effective-mass theory with HSE06 parameters and dopant level predicts that Si:Ga ([Ga] = 2×10¹³ cm⁻³, strain ε = +0.32%) (remark: the next with an even envelope) has an energy gap to the next level of 23.2 meV.
VASP (PBEsol) predicts that GaP:Mg ([Mg] = 2×10¹⁶ cm⁻³, ε = +0.43%) (remark: the next with an even envelope) has an energy gap to the next level of 22.5 meV.